r²SCAN+rVV10 predicts that KAgHgBr4 (P21/m) has a formation energy from the elements of -0.9 eV per atom.